At the PBE level, PdNi6AgIn4 [Pmm2] ((001) in-plane biaxial strain of +2.25%, no out-of-plane cell relaxation) shows a mean density of states in a window of roughly ±0.4 eV centred on E_F of 0.790 states/eV per atom, a strain energy of 11.97 meV per atom and a ⟨σ_∥⟩ (tension positive) of 4.656 GPa.

At the PBE level, Ag2Li4BiSb [P4/nmm] shows a mean density of states in a window of roughly ±0.4 eV centred on E_F of 0.175 states/eV per atom.

According to LDA, Ni7Al2Ge2 [P-6m2] (-2.25% biaxial strain in the (0001) plane) has a mean density of states in a window of roughly ±0.4 eV centred on E_F of 0.478 states/eV per atom.

At the r2SCAN level, TaCr5N6 [P-6m2] ((0001) biaxial strain, ε = +1.5%) shows a mean density of states in a window of roughly ±0.4 eV centred on E_F of 0.718 states/eV per atom.

At the LDA level, TiTaSi4 [P21/m] (P21/m chemical order, 67% hetero-pairs) shows a mean density of states in a window of roughly ±0.4 eV centred on E_F of 0.402 states/eV per atom.

At the PBE level, Si7Ge3Sn4 [R3m] shows a mean density of states in a window of roughly ±0.4 eV centred on E_F of 0.115 states/eV per atom.

At the PBE level, HfZr3Se8 [C2/m] (strained +5.4% in shear between [100] and [010]) shows a mean density of states in a window of roughly ±0.4 eV centred on E_F of 0.307 states/eV per atom, a strain energy of 10.56 meV per atom and a shearing stress of 2.674 GPa.

At the r²SCAN+rVV10 level, Nb8C3N5 [Amm2] shows a mean density of states in a window of roughly ±0.4 eV centred on E_F of 0.402 states/eV per atom.

According to GFN1-xTB (tight binding), NbW3Se8 [P-6m2] has a mean density of states in a window of roughly ±0.4 eV centred on E_F of 0.289 states/eV per atom.

According to LDA, InLiTe [Pnma] (fixed NaLiTe cell) has a mean density of states in a window of roughly ±0.4 eV centred on E_F of 0.121 states/eV per atom.

At the PBE level, HfZr2NbO8 [P-4m2] ((001) in-plane biaxial strain of +1.5%, no out-of-plane cell relaxation) (remark: doubtful: the average over energy may be far from the value at the Fermi level itself, and can even change the other way) shows a mean density of states in a window of roughly ±0.4 eV centred on E_F of 0.252 states/eV per atom.

At the PBEsol level, NbSiC2 [P3m1] (P3m1 order with 38% unlike pairs) shows a mean density of states in a window of roughly ±0.4 eV centred on E_F of 0.400 states/eV per atom and a ΔE relative to the P63mc configuration of -30.30 meV per atom.

According to LDA, Mo2Pt4NiSi5 [Pm] has a mean density of states in a window of roughly ±0.4 eV centred on E_F of 0.467 states/eV per atom.

At the PBEsol level, CuRh2Se4 [Fd-3m] ((110) biaxial strain, ε = -1%) (remark: doubtful: the average over energy may be far from the value at the Fermi level itself, and can even change the other way) shows a mean density of states in a window of roughly ±0.4 eV centred on E_F of 0.433 states/eV per atom.

At the WC level, pentaniobium trisilicide [I4/mcm] shows a mean density of states in a window of roughly ±0.4 eV centred on E_F of 0.421 states/eV per atom.

At the r2SCAN level, HfMoV2S8 [P2/m] shows a mean density of states in a window of roughly ±0.4 eV centred on E_F of 0.616 states/eV per atom.